Simulation summary

- ScIn3S6 [R32]: r2SCAN+rVV10 heat of formation -1.11 eV per atom
- Mo2FeBe2 [P4/mbm]: r²SCAN shear modulus 151 GPa, elastic modulus (E) 365 GPa
- MgSiF6 [R-3]: r²SCAN magnetic moment per atom 0.00 μB/atom
- SrZnGa2S5 [Pca2_1]: r²SCAN magnetic moment per atom 0.00 μB/atom